DFT results

Within DFT-PBEsol, LaGe2TaO8 in I-4m2 is found to have a calculated density of 6.445 g/cm³, a mean NN distance of 1.855 Å, a lattice parameter a of 6.994 Å and a c of 6.249 Å.